First-principles data

Within RPBE on r2SCAN geometries, Sn at the Si position (Sn_Si) in molybdenum disilicide (MoSi2) (I4/mmm, No. 139) (remark: not checked against measurements; may not be converged with the cell's size) is found to have a solution energy (against bulk Sn and bulk Si) of 2.05 eV. Within r2SCAN meta-GGA, polar orthorhombic (Pca21) HfO2 ((101) thin film under -3% epitaxial strain, equal biaxial, single-domain, Cartesian 1 along the longest lattice vector, 3 along +P with fluorite as the zero of polarization) (remark: not checked against measurements) is found to have an elastic constant C44 of 105 GPa, an elastic constant C55 of 102 GPa and an elastic constant C66 of 154 GPa. The reaction Mo(CO)6 → Mo(CO)5* + CO at a full inhibitor layer of CF3COOH (bound by CF3COOH + NH2* → C2O2F3* + NH3; 3.4 per nm²) on amorphous Si3N4 with 4.3 NH2 and 4.3 NH per nm² (1.16 nm² cell, gas at 10 Pa) was studied in transition-state theory on rev-vdW-DF2//r2SCAN+rVV10 (remark: not checked against measurements; from a constrained structure, not a true saddle; its edge-sharing tetrahedra may be unusually reactive; one patch of a glass that a learned potential made; the slab has a lower form; with estimated vibrations), where its log10 of the net rate per site in s⁻¹, ignoring competing reactions (150 °C) equals -20.1, its log10 of the net rate per site in s⁻¹, ignoring competing reactions (250 °C) equals -16.3 and its log10 of the net rate per site in s⁻¹, ignoring competing reactions (350 °C) equals -13.7. Within r2SCAN meta-GGA, an O atom (neighbours Zn at 1.93 Å (which has 4 O), In at 2.09 Å (5 O), In at 2.14 Å (6 O); 2.01 Å from the defect) at an O vacancy (charge +2; the missing O was bonded to 2 In and 2 Zn; nearest metals Zn at 1.8 Å, In at 2.3 Å, Zn at 2.9 Å, In at 2.9 Å and Zn at 3.2 Å) in amorphous In-Ga-Zn oxide (In:Ga:Zn = 2:1:2) (remark: such values missed their lab check; a learned potential made the glass) is found to have a quadrupole coupling C_Q of ¹⁷O of 6.18 MHz and a field-gradient asymmetry η of 0.24. [Al(SO4)2(H2O)4]⁻ in aqueous solution (octahedral, singlet, ligand bound by 2 sulfuryl O; ligand, in any protonation state: sulfate) was studied in B3LYP-D4/C-PCM with no outer waters, where its bond length from Al to the ligand's sulfuryl O equals 1.858 Å, its shortest bond length from Al to water equals 1.937 Å and its longest bond length from Al to water equals 1.942 Å. CH3NHC adsorbed on Ru(10-11) was studied in RPBE//rev-vdW-DF2 (remark: the same calculation in rev-vdW-DF2 missed its lab check), where its formation energy (against CH4(g), NH3(g) and H2(g)) equals 2.09 eV. Within ωB97X-D3(BJ), the gas-phase abstraction Ir(EtCp)(cod) + H → Ir(cyclo[C(CHCH3)CHCHCHCH])(cod) + H2 (cod: 1,5-cyclooctadiene) is found to have a reaction entropy at 298 K and 1 bar of 28.0 J/(mol K) and a zero-point contribution to the reaction enthalpy of -11.4 kJ/mol. a freestanding (011)-oriented ZrO2 thin film 8 cation layers thick, cut from the ferroelectric orthorhombic Pca2_1 phase (polar axis c, in-plane lattice relaxed, with areas as cut, with 1 × (OH⁻ added on the positive face and H⁺ added on the negative face) per 38 Å² cell) was studied in HSE06 on r2SCAN+rVV10 geometries (remark: this method missed its lab check; sensitive to the arrangement of H; the k-mesh can miss a band edge), where its ionisation energy (from the bulk band edge, polarization's positive face) equals 7.97 eV and its ionisation energy (from the bulk band edge, polarization's negative face) equals 6.97 eV. gaseous Zn(acac)2⁺ (doublet, cation of: bis(acetylacetonato)zinc) was studied in ωB97X-D3(BJ), where its zero-point energy equals 6.131 eV. Within r2SCAN-D4/SMD//B3LYP-D4, the aqueous cleavage of the Al-O bond of Al(OH)2(H2O)-OSi(OH)3 (a cluster model of a silicate of Al) by NH3 (3 further explicit waters, etchant at 1 mol/L, a path on which the metal first binds the new group) (remark: this method missed its lab check; the change with temperature is unreliable; the metal has fewer neighbors than in many solids, so may react far more easily than its film; the metal may hold too few waters; ωB97M-V's barriers on metals are below measured ones; forms with a further bridge, which can be much lower, were left out) is found to have a log10 of the Eyring rate per bond in s⁻¹ (80 °C, 1 mol/L of etchant) of 5.2. a free-standing (110) film of 10 cation layers cut from zinc blende (F-43m) AlN (indexed with a = 4.4 Å, b = 4.4 Å, c = 4.4 Å, no adsorbates) was studied in HSE06 on r2SCAN+rVV10 geometries (remark: not checked against measurements), where its surface energy (mean of both faces) equals 2.45 J/m², its energy relative to the bulk wurtzite (P63mc) phase equals 463.7 meV per cation, its energy of the crystal that it was cut from relative to the bulk wurtzite (P63mc) phase equals 51.5 meV per cation and its magnitude of the difference between its faces' vacuum levels equals 0.00 eV. Within HSE06 hybrid DFT, Ta on Zn's site in zinc-blende ZnSe (F-43m) (remark: spin-orbit coupling matters here, and is left out; less sure for a partly filled d or f shell; the host's gap may be too narrow) is found to have a transition level above valence band (+3/+2) of 0.42 eV, a transition level below conduction band (+3/+2) of 2.00 eV, a transition level above valence band (+2/+1) of 0.86 eV and a transition level below conduction band (+2/+1) of 1.56 eV. The reaction O-Ta(NMe2)4* + H → O-Ta(NMe2)3* + HNMe2 (ligand's removal by a hydrogen atom; following O-H* + Ta(NMe2)5 → O-Ta(NMe2)4* + HNMe2; the grafted Ta is bonded to one O of the surface) on alpha-cristobalite SiO2 (101) surface, single silanol coverage 4.9 /nm² (1.63 nm² surface cell) was studied in HSE06-D3(BJ)//r2SCAN+rVV10 (remark: not checked against measurements; other bonds change too), where its reaction energy (from the separated reactants to the separated products) equals -1.08 eV, its reaction energy (from the separated reactants to the adsorbed products, before desorption) equals -1.91 eV and its desorption energy of the gaseous product equals 0.83 eV. Within LC-ωPBE-D3(BJ)/SMD//B3LYP-D4 with no outer waters, the aqueous conversion of [Ti(C3H6NO2)(OH)3(H2O)] (distorted octahedral, singlet, ligand bound by 1 amine N and 1 carboxyl O) to [Ti(C3H6NO2)(OH)3] (trigonal bipyramidal, singlet, ligand bound by 1 amine N and 1 carboxyl O) (balanced by liquid water; ligand, in any protonation state: L-alaninate) (remark: not checked against measurements) is found to have a standard Gibbs energy change at 25 °C of 1.8 kJ/mol. BF3 on the wurtzite ZnO(10-10) facet, hydroxylated with 3.0 terminal and 3.0 bridging OH per nm² and carrying 3.0 H2O per nm² (intact molecule, surface coverage 0.75 nm^-2) was studied in rev-vdW-DF2//r2SCAN+rVV10 (remark: not checked against measurements), where its adsorption energy (negative if bound) equals -1.34 eV. wurtzite AlN alloyed with Mg and Hf at 8.33% and 8.33% of the cation sites, respectively (film orientation (0001), 0% biaxial strain, Al40Mg4Hf4N48 simulation cell, one quasi-random structure) was studied in DFT (PBEsol) (remark: the same calculation in r2SCAN+rVV10 missed its lab check), where its electromechanical coupling kt² equals 12.3 %. The reaction GaCH3(g) + H* → GaH(CH3)* (insertion in a surface bond) at a surface P atom on H-capped GaP(001)-2×2 (1 H atom per dimer, A_cell = 1.18 nm²) was studied in transition-state theory on r2SCAN+rVV10 (remark: not checked against measurements), where its log10 of the rate of crossing the barrier in s⁻¹ (from the gas at 1 Torr, per free site, 550 °C) equals 4.5, its log10 of the rate of crossing the barrier in s⁻¹ (from the gas at 1 Torr, per free site, 700 °C) equals 4.3, its log10 of the rate constant of crossing the barrier in s⁻¹ (from the adsorbed state, 400 °C) equals 9.3, its log10 of the rate constant of crossing the barrier in s⁻¹ (from the adsorbed state, 550 °C) equals 10.0 and its log10 of the rate constant of crossing the barrier in s⁻¹ (from the adsorbed state, 700 °C) equals 10.4. Within HSE06 (partly with r2SCAN force constants) + T-matrix and Boltzmann transport, substitutional N (N_C) in carbon (C) (Fd-3m, No. 227) (1 × 10²⁰ cm⁻³ neutral defects, each with 1 unpaired spin) (remark: the same calculation in r2SCAN missed its lab check; leaves out scattering by the defect's spin or reorientation; from a small supercell, whose images affect the defect strongly) is found to have a lattice thermal conductivity at 200 K of 2610 W/(m K), a lattice thermal conductivity at 400 K of 908 W/(m K) and a lattice thermal conductivity at 600 K of 672 W/(m K). Within r2SCAN on r2SCAN+rVV10 geometries, a surface Al atom (bonded to 3 O, and to S of the adsorbate; 0.6 Å above the adsorbate-free surface's top heavy atom) beside reacted H2S (split into SH (on Al) and H (on O)) on clean α-Al2O3(0001) (surface concentration Γ = 0.73 nm⁻²) (remark: other products may be lower) is found to have a Bader charge of Al (ground state) of 2.44 e and a Bader charge of Al (with the core hole, counting its charge) of 2.76 e. Within r2SCAN+rVV10, the reaction O-H* + MoOF4 → O-MoOF3* + HF on a-Ta2O5 with a surface OH coverage of 4.7 per nm² (1.27 nm² supercell) (remark: this method missed its lab check on barriers; a lower path may exist; a proton moves first, over the path's highest saddle; one patch of a glass that a learned potential made; the slab has a lower form) is found to have a transition-state energy (relative to the separated reactants, after a proton's move) of -1.36 eV and a transition-state energy of a proton's move on adsorption (relative to the separated reactants) of -1.26 eV. a single Mo adatom on Cu(100) under 1.5% of biaxial tension was studied in RPBE (remark: not checked against measurements), where its hopping diffusion barrier in the easiest direction equals 0.474 eV and its barrier for exchange with a surface atom equals 0.558 eV. Within HSE06 hybrid DFT, B at the O position (B_O) in ordered Hf0.5Zr0.5O2 (Cmmm, No. 65) (at the 4j Wyckoff position with 2 Hf and 1 Zr nearest neighbors at an average distance of 2.10 Å) (remark: a further charge may be stable) is found to have a highest stable charge of 5 e and a lowest stable charge of -3 e. LiIrIn2 (Fm-3m, No. 225) was studied in HSE06 hybrid DFT (remark: not checked against measurements), where its Fermi surface area summed over both spins equals 31.4 Å⁻², its mean Fermi velocity equals 11.3 ×10⁵ m/s and its density of states at the Fermi level equals 0.305 states/(eV atom). Within transition-state theory on optB88-vdW//r2SCAN+rVV10 (no better than guessing on published processes), the initial uptake of MoO2Cl2 after the inhibitor pivalic acid (100 Pa; a layer with a one-molecule gap in each cell wherever it stays) on clean Mo(110) vs. amorphous SiO2 with 4.1 OH/nm² (gas-phase precursor at a pressure of 10 Pa) (remark: r2SCAN+rVV10 missed its lab check on sticking probabilities; first steps on ideal surfaces, not a film's selectivity; one patch of a glass that a learned potential made; the slab has a lower form; this approach missed its lab check on selectivity) is found to have a log10 of the uptake rate on Mo(110) over that on SiO2 (250 °C) of 5.0.